Calculated properties

Calculations on orthorhombic Co₆OF₁₁ (Amm2) with r2SCAN+U yield a conduction-band effective mass of 14.00 m₀. Calculations on rhombohedral Pu₆VO₁₂ (R3̄) with DFT (r2SCAN) yield a Pu spin moment magnitude (with SOC) of 3.79 μB, a V spin moment magnitude (with SOC) of 1.58 μB and a net spin moment μS from a spin-orbit calculation of 28.11 μB per formula unit. Calculations on rhombohedral K₄Pu₃ZrTe₈ (R3̄m) with r2SCAN+rVV10 yield a Pu spin moment magnitude (with SOC) of 4.90 μB, a Zr spin moment magnitude (with SOC) of 0.30 μB and a net spin moment μS from a spin-orbit calculation of 15.57 μB per formula unit. Calculations on monoclinic PbMgCd₂F₈ (P2/m) with DFT (r2SCAN) yield a NN Mg–F separation of 2.00 Å, a NN Cd–F separation of 2.21 Å and a NN Pb–F separation of 2.38 Å. Calculations on orthorhombic FeAs₄ (C222₁) with r2SCAN shifted to the HSE06 gap yield a computed blueshift of the absorption onset from the bandgap of 0.15 eV, an absorption threshold for vertical transitions at α = 10 μm⁻¹ of 1.99 eV, a direct-transition absorption coefficient α(589 nm) of 26 per μm and an ideal solar conversion efficiency of a 0.5 micron thick PV cell without phonon-assisted absorption of 25.8 %. Calculations on rhombohedral K₈OBr₃Cl₃ (R3̄m) with r2SCAN+rVV10 shifted to the HSE06 gap yield an absorption threshold for vertical transitions at α = 1 μm⁻¹ of 3.24 eV, a computed blueshift of the absorption onset from the bandgap of 0.16 eV, an absorption threshold for vertical transitions at α = 10 μm⁻¹ of 5.88 eV, a direct-transition absorption coefficient α(589 nm) of 0.00 per μm and an ideal solar conversion efficiency of a 0.5 micron thick PV cell without phonon-assisted absorption of 2.3 %. With DFT (r2SCAN), we obtain for rhombohedral Sc₈C₃S₄F (R3̄m) an unscreened Drude ħω_p of 3.25 eV, a lowest unscreened intraband plasma energy over electric-field directions of 3.13 eV, an energy of the lowest-lying plasmon of 11.77 eV, a solar energy absorption of an opaque layer of 63 %, a T_lum (film thickness 10 nm) of 51 % and an energy width ΔE of the hyperbolic window of 0.00 eV. Calculations on Cu5AgAu6 (Immm) with DFT (r2SCAN) yield an elastic stiffness constant C44 of 60.1 GPa, an elastic stiffness constant C55 of 17.9 GPa and an elastic stiffness constant C66 of 60.7 GPa. Calculations on monoclinic Na₂Au₂UTe₄ (C2/m) with r2SCAN+rVV10 yield a VB1–VB2 splitting in the spin channel of the VBM of 0.08 eV. With r2SCAN+rVV10, we obtain for triclinic NaP₁₅ (P1̄) an elastic stiffness constant C45 of -2.8 GPa, an elastic stiffness constant C46 of -3.0 GPa and an elastic stiffness constant C56 of -3.4 GPa. Calculations on orthorhombic YCo₂Si (Cmcm) with DFT (r2SCAN) yield a closest Co–Co contact distance of 2.22 Å, a NN Co–Si separation of 2.26 Å and a NN Y–Co separation of 2.95 Å. Calculations on monoclinic CaTcCl₆ (C2/m) with r2SCAN+rVV10 yield an electron DOS effective mass of 5.2 m₀, a Nc at 300 K of 3e+20 cm⁻³, a ΔE to next CB (same spin) of 0.17 eV, an effective mass (holes) of 14 m₀, an effective hole mass for density of states calculations of 14 m₀ and a hole effective density of states (Nv) at 300 K of 1.3e+21 cm⁻³. With r2SCAN+rVV10, we obtain for orthorhombic Rb₅SbO₄Cl₂ (Amm2) an effective hole mass parallel to a of 1.7 m₀. Calculations on CaYZn2 (Fm-3m) with DFT (r2SCAN) yield an avg. Bader vol. (Ca) of 14.3 Å^3, an avg. Bader vol. (Y) of 18.9 Å^3 and an avg. Bader vol. (Zn) of 29.7 Å^3. With r2SCAN+rVV10, we obtain for orthorhombic C₈H₃F₂NO (P2₁2₁2₁) a formation energy of -0.27 eV atom⁻¹. Calculations on orthorhombic indium tantalate (Pbcn) with DFT (r2SCAN) yield a main component Vzz of the EFG tensor at In of 5.68 ×10²¹ V/m², an electric field gradient asymmetry η at the indium nucleus of 0.78, a modulus of the indium nuclear quadrupole coupling e²Qq/h of 106 MHz, a highest In NQR frequency of 16.8 MHz, a main component Vzz of the EFG tensor at Ta of -3.92 ×10²¹ V/m² and an electric field gradient asymmetry η at the tantalum nucleus of 0.99. Calculations on hexagonal Sc₃RuIn₃Sn₂ (P6̄2m) with DFT (r2SCAN) yield an average interband ε₂ between 800 and 2500 nm of 23. Calculations on C14 Laves phase KNa₂ with DFT (r2SCAN) yield an average interband ε₂ between 800 and 2500 nm of 9.1. With DFT (r2SCAN), we obtain for hexagonal HfZrTi (P6₃/mmc) a L* of 81, an a* of -1, a colour coordinate b* of 2 and a C*ab of 2. With DFT (r2SCAN), we obtain for hexagonal Sc₃N₂S (P6₃/mmc) an ε2^inter(3 eV) of 2.0 and an ε2^inter(5 eV) of 6.6. Calculations on monoclinic Na₂Hf₂SnTe₆ (C2/m) with r2SCAN+rVV10 yield a main component Vzz of the EFG tensor at Na of -0.059 ×10²¹ V/m², an electric field gradient asymmetry η at the sodium nucleus of 0.49, a modulus of the sodium nuclear quadrupole coupling e²Qq/h of 0.149 MHz, a highest Na NQR frequency of 0.078 MHz, a main component Vzz of the EFG tensor at Hf of -2.33 ×10²¹ V/m² and an electric field gradient asymmetry η at the hafnium nucleus of 0.50. Calculations on Mn2FeCo2IrAl2 (P-4m2) with DFT (r2SCAN) yield a computed E_gap with SO coupling of 0.00 eV. With DFT (r2SCAN), we obtain for tetragonal PaPuO₄ (I4₁/amd) a basal-plane hole effective mass of 8.0 m₀ and a mh* along c of 11 m₀. Calculations on C24H30N2O6 (P1) with r2SCAN+rVV10 shifted to the HSE06 gap yield a n∞ of 1.70, a high-frequency dielectric constant ε∞ of 2.89, a real refractive index (589 nm) of 1.74, a long-wavelength birefringence of 0.148, a birefringence Δn at 589 nm of 0.183 and an Abbe's number of 22.